Simulation summary

According to SevenNet-l3i5 (machine-learned potential), SrCa2Sb2 (space group P-3m1) has a stiffness matrix element C44 of 17.79 GPa, a Poisson's ratio νH in the Hill approximation of 0.345, an aggregate compressional wave velocity VP of 3.591 km s⁻¹, an isotropic aggregate VS of 1.746 km s⁻¹ and a Debye temperature from elastic constants of 176.0 K. According to MACE-MPA-0+D3(BJ) (machine-learned potential), GaVO4 (space group No. 82) has a stiffness matrix element C44 of 2.98 GPa, a Poisson's ratio νH in the Hill approximation of 0.242, an aggregate compressional wave velocity VP of 2.943 km s⁻¹, an isotropic aggregate VS of 1.718 km s⁻¹ and a Debye temperature from elastic constants of 208.8 K.